DFT results

Q: What does BLYP give for Pb2GeTe2F2 (space group P-4m2, no. 115)?
A: The formation energy per atom is -1.17 eV atom⁻¹.

Q: What does LDA give for AlInNb2O8 (space group Cm)?
A: The formation energy per atom is -2.86 eV atom⁻¹.

Task: estimate the r²SCAN+SOC result for BaPt4Cd (space group F-43m, no. 216).
Answer: formation energy per atom -0.50 eV atom⁻¹

Task: estimate the PBEsol+D3 result for Rb3LuBrCl5 (space group P1, no. 1) (remark: doubtful: it includes the strain energy of another functional's geometry).
Answer: formation energy per atom -2.24 eV atom⁻¹

Q: What does r²SCAN+SOC give for Ag2HgSnS3Se (space group Cm, no. 8)?
A: The formation energy per atom is -0.32 eV atom⁻¹.

Q: What does PBEsol give for ordered Cd0.5Mg0.5S0.25Te0.75 (space group P3m1, no. 156)?
A: The formation energy per atom is -0.69 eV atom⁻¹.

Task: estimate the vdW-DF3-opt1 result for Au3SF2 (space group Immm, no. 71).
Answer: formation energy per atom -0.40 eV atom⁻¹

Task: estimate the OFR2 result for RbK2Cu3As2 (space group R-3m, no. 166).
Answer: formation energy per atom -0.34 eV atom⁻¹

Task: estimate the PBEsol result for Pb6HgSTe6 (space group R3m).
Answer: formation energy per atom -0.33 eV atom⁻¹

Q: What does MS0 give for CuNiGaAl (space group P4mm)?
A: The formation energy per atom is -0.39 eV atom⁻¹.

Task: estimate the r2SCAN result for Rb2NaCe3S6 (space group C2/m).
Answer: formation energy per atom -2.12 eV atom⁻¹

Q: What does HSE06 give for MgCuZnCdSe4 (space group I-4, no. 82)?
A: The formation energy per atom is -0.71 eV atom⁻¹.

Q: What does WC give for Ti2CS (space group R3m, no. 160)?
A: The formation energy per atom is -1.34 eV atom⁻¹.

Task: estimate the PBEsol result for SrZrPt2 (space group P4/mmm).
Answer: formation energy per atom -0.88 eV atom⁻¹

Q: What does PET-OMat-S (machine-learned potential) give for MgHg2SSe2 (space group Cmc21, no. 36)?
A: The formation energy per atom is -0.55 eV atom⁻¹.

Q: What does BEEF-vdW give for ordered CoGa0.5Al0.5 (space group P4/mmm, no. 123)?
A: The formation energy per atom is -0.43 eV atom⁻¹.

Task: estimate the HSE06 result for HfPdAgAl (space group F-43m, no. 216).
Answer: formation energy per atom -0.54 eV atom⁻¹

Q: What does r²SCAN+D3(BJ)-ATM give for ordered HgSi0.5Ge0.5P0.5As1.5 (space group P1, no. 1)?
A: The formation energy per atom is -0.03 eV atom⁻¹.

Task: estimate the PBEsol result for Fe3PdN (space group Pm-3m, no. 221).
Answer: formation energy per atom -0.18 eV atom⁻¹

Q: What does PET-MAD-S 1.6 (machine-learned potential) give for CaMgRh2N2 (space group Fmmm, no. 69)?
A: The formation energy per atom is -0.55 eV atom⁻¹.

Task: estimate the r2SCAN result for Cs2AlCl5 (space group P4/mmm).
Answer: formation energy per atom -2.09 eV atom⁻¹

Task: estimate the TPSS result for BaYNO (space group P4/mmm, no. 123).
Answer: formation energy per atom -1.84 eV atom⁻¹

Q: What does MS-B86bl give for ordered Hg0.25Mg0.75S0.25Te0.75 (space group P3m1, no. 156)?
A: The formation energy per atom is -0.83 eV atom⁻¹.

Task: estimate the HSE06 result for RhCu2 (space group P-3m1).
Answer: formation energy per atom 0.02 eV atom⁻¹